DFT results

According to PET-OMat-S (machine-learned potential), monoclinic ordered AlP0.2Sb0.6As0.2 [Cm, No. 8] has a V/N of 26.7 Å³/atom.
At the GGA-PBE level, a (11-20)-oriented surface of rhombohedral AlBAs2 [R3m, No. 160] (5.5 Å film) shows an E_surf of 0.51 J/m².
At the GGA-PBE level, the (010) surface of LaSbO4 [Pbcn] (12.9 Å film) shows an electron affinity χ of 2.48 eV.
At the PBE+D3(BJ) level, a neutral v_Ti center (site 1 of 2) in trigonal LiTi3Se6 [P-3m1, No. 164] (30-atom cell) shows a mean outward relaxation of the nearest neighbours around the defect of -0.065 Å and a max. displacement of host atoms of 0.167 Å.